DFT results

## GeWO5 [I4mm], at 8 GPa
PBE results
change in volume: -5.704 %

## Sn$_{6}$C$_{5}$Ge [P3m1, No. 156], pressurized to 8 GPa
LDA results
change in volume: -5.773 %

## HgCdSTe [P4/mmm, No. 123], pressurized to 4.5 GPa
PBEsol results
change in volume: -5.610 %

## Ni$_{7}$Ge$_{2}$Si$_{2}$ [P3m1, No. 156], pressurized to 4 GPa
PBEsol results
change in volume: -1.970 %

## V$_{4}$HfC$_{3}$ [P6$_{3}$/mmc, No. 194], pressurized to 7.5 GPa
r²SCAN results
change in volume: -3.119 %

## SnInLa$_{4}$Si$_{4}$ [P4/m, No. 83], pressurized to 3 GPa
PBE results
change in volume: -4.552 %

## Sn$_{3}$S$_{2}$Se$_{4}$ [R3, No. 146], pressurized to 1 GPa
PBE+D3(BJ) results
change in volume: -3.023 %

## Co$_{2}$Fe$_{2}$N [P4/mmm, No. 123], pressurized to 2.5 GPa
PBE results
change in volume: -1.183 %

## BiTh$_{2}$N$_{2}$ [I4/mmm, No. 139], pressurized to 2 GPa
r²SCAN results
change in volume: -2.627 %

## WCrCN [I-4m2], at 4 GPa
PBEsol results
change in volume: -1.209 %

## SnMgS$_{2}$ [P4/nmm, No. 129], pressurized to 2 GPa
r2SCAN+rVV10 results
change in volume: -8.686 %

## CuGe2Zn3O6 [P4mm], at 3 GPa
rev-vdW-DF2 results
change in volume: -4.625 %